{"compound": "MgO", "system": "Sb dopant on a Mg site (Sb(Mg)), substituted fraction x = 1/16", "method": "SevenNet-l3i5 (machine-learned potential)", "substitution energy [eV]": 7.95}
{"compound": "InGa₃Se₂S₂", "space_group": "P3m1, No. 156", "system": "Ge dopant on an In site (Ge(In)), substituted fraction x = 1/4", "method": "PBE+D3(BJ)", "substitution energy [eV]": 1.35}
{"compound": "MoPt₂Si₃", "space_group": "Pmc2₁, No. 26", "system": "Sb dopant on a Si site (Sb(Si)) (next to 1 Mo, 5 Pt and 2 Si), substituted fraction x = 1/12", "method": "PET-MAD-S 1.6 (machine-learned potential)", "substitution energy [eV]": 1.54}
{"compound": "PdCd3", "space_group": "Pm-3m", "system": "Cu substituting for Pd, 1 in 8", "method": "PBEsol", "substitution energy [eV]": 1.25}
{"compound": "MgMn2O4", "space_group": "Fddd", "system": "Co substituting for Mn, 1 in 8", "method": "PBEsol", "substitution energy [eV]": 2.01}
{"compound": "Hf₂V₂GeSi", "space_group": "P4mm, No. 99", "system": "Mo dopant on a vanadium site (Mo(V)), substituted fraction x = 1/8", "method": "PET-OMAD-S (machine-learned potential)", "substitution energy [eV]": 0.17}
{"compound": "SnSiO₄", "space_group": "C222₁, No. 20", "system": "Al dopant on a Sn site (Al(Sn)), substituted fraction x = 1/4", "method": "PET-OMat-S (machine-learned potential)", "substitution energy [eV]": -2.22}
{"compound": "w-BN", "system": "Si dopant on a N site (Si(N)), substituted fraction x = 1/18", "method": "PBE+D3(BJ)", "remark": "doubtful: it includes the strain energy of another functional's geometry", "substitution energy [eV]": 10.91}
{"compound": "TaNbN", "space_group": "P31m", "system": "F substituting for N (site 2 of 2), 1 in 9", "method": "TPSS", "remark": "doubtful: it includes the strain energy of another functional's geometry", "substitution energy [eV]": 2.75}
{"compound": "Al₂PAs", "space_group": "R3m, No. 160", "system": "S dopant on an As site (S(As)), in-plane biaxial strain of +1.5%, (0001) orientation (pseudocubic {111}), 1-in-7 substitution", "method": "LDA", "substitution energy [eV]": -0.19}
{"compound": "InGaAsSb", "space_group": "P3m1, No. 156", "system": "Si dopant on a Ga site (Si(Ga)), substituted fraction x = 1/9", "method": "PBEsol", "substitution energy [eV]": 1.14}
{"compound": "YSc₂N₃", "space_group": "P-3m1, No. 164", "system": "Ge dopant on a N site (Ge(N)) (next to 3 Sc and 3 Y), substituted fraction x = 1/12", "method": "vdW-DF", "remark": "doubtful: it includes the strain energy of another functional's geometry", "substitution energy [eV]": 6.87}
{"compound": "CdZnSSe", "space_group": "P3m1", "system": "In substituting for Cd (site 1 of 3), 1 in 9", "method": "SevenNet-l3i5 (machine-learned potential)", "substitution energy [eV]": 0.12}
{"compound": "GaAl₅P₃As₃", "space_group": "P3m1, No. 156", "system": "Pb dopant on an Al site (Pb(Al)) (site 3 of 5), substituted fraction x = 1/20", "method": "r2SCAN", "substitution energy [eV]": 2.74}
{"compound": "Th₂Ga", "space_group": "I4/mcm, No. 140", "system": "Zn dopant on a Ga site (Zn(Ga)), substituted fraction x = 1/8", "method": "PBEsol", "substitution energy [eV]": 0.75}
{"compound": "Co₂ZrSi₂", "space_group": "I4/mmm, No. 139", "system": "Mn dopant on a Co site (Mn(Co)), substituted fraction x = 1/10", "method": "PBE", "remark": "doubtful: it includes the strain energy of another functional's geometry", "substitution energy [eV]": 0.73}
{"compound": "Heusler TiRu2Al", "space_group": "Fm-3m", "system": "Li substituting for Ru, 1 in 16", "method": "PBE", "remark": "doubtful: it includes the strain energy of another functional's geometry", "substitution energy [eV]": 0.88}
{"compound": "In₅AlAs₆", "space_group": "P1, No. 1", "system": "Si dopant on an As site (Si(As)) (site 4 of 6), substituted fraction x = 1/12", "method": "PBE", "substitution energy [eV]": 1.58}
{"compound": "TiTaC₂", "space_group": "R-3m, No. 166", "system": "vanadium dopant on a Ti site, substituted fraction x = 1/7", "method": "PBEsol", "substitution energy [eV]": 1.23}
{"compound": "Hf₃TiSe₈", "space_group": "P2/m, No. 10", "system": "Br dopant on a Se site (Br(Se)) (site 3 of 4), substituted fraction x = 1/16", "method": "LDA", "remark": "doubtful: it includes the strain energy of another functional's geometry", "substitution energy [eV]": -0.62}
{"compound": "Ta₂W₂CN₃", "space_group": "Cmm2, No. 35", "system": "Hf dopant on a W site (Hf(W)), substituted fraction x = 1/8", "method": "PBEsol", "remark": "doubtful: it includes the strain energy of another functional's geometry", "substitution energy [eV]": -2.97}
{"compound": "1T-SnS₂", "system": "Sb dopant on a Sn site (Sb(Sn)), substituted fraction x = 1/9", "method": "PBE+D3", "remark": "doubtful: it includes the strain energy of another functional's geometry", "substitution energy [eV]": 1.05}
{"compound": "TaMoS₂Se₂", "space_group": "P-6m2, No. 187", "system": "As dopant on a S site (As(S)), substituted fraction x = 1/8", "method": "PET-MAD-S 1.6 (machine-learned potential)", "remark": "doubtful: it includes the strain energy of another functional's geometry", "substitution energy [eV]": 2.19}
{"compound": "Sc₂H₃F₃", "space_group": "R32, No. 155", "system": "Cl dopant on a F site (Cl(F)), substituted fraction x = 1/12", "method": "PBE", "substitution energy [eV]": 2.75}
{"compound": "Cd₄Se₃Te", "space_group": "Cm, No. 8", "system": "As dopant on a Se site (As(Se)) (site 2 of 3), substituted fraction x = 1/12", "method": "LDA", "remark": "doubtful: it includes the strain energy of another functional's geometry", "substitution energy [eV]": 1.77}
{"compound": "GaAlAsSb", "space_group": "R3m, No. 160", "system": "Se dopant on an As site (Se(As)), +2% biaxial strain in the (0001) plane (indexed on the ordered cell), 1 in 7", "method": "PW91", "substitution energy [eV]": 0.28}
{"compound": "SnGe3Si2N8", "space_group": "Pm", "system": "Bi substituting for Ge (site 1 of 3), 1 in 6", "method": "PBE", "substitution energy [eV]": 4.15}
{"compound": "Ga4TeSe3", "space_group": "P3m1", "system": "I substituting for Se (site 1 of 3), under +2.4% of biaxial strain in the (0001) plane, 1 in 12", "method": "vdW-DF-cx", "remark": "doubtful: it includes the strain energy of another functional's geometry", "substitution energy [eV]": 0.86}
{"compound": "AsSbSe₃", "space_group": "Pnma, No. 62", "system": "Si dopant on a Sb site (Si(Sb)), substituted fraction x = 1/8", "method": "rVV10", "substitution energy [eV]": 0.81}
{"compound": "In₆P₅As", "space_group": "C222, No. 21", "system": "Ga dopant on an In site (Ga(In)) (next to 1 As and 3 P), substituted fraction x = 1/12", "method": "PBE", "substitution energy [eV]": -0.20}
{"compound": "theta-Al₂O₃", "space_group": "C2/m, No. 12", "system": "Hg dopant on an Al site (Hg(Al)) (6-fold site), substituted fraction x = 1/12", "method": "PBE", "substitution energy [eV]": 9.30}
{"compound": "PdZrWS₆", "space_group": "Cm, No. 8", "system": "Bi dopant on a S site (Bi(S)) (site 3 of 6), substituted fraction x = 1/18", "method": "PBE", "remark": "doubtful: it includes the strain energy of another functional's geometry", "substitution energy [eV]": 1.11}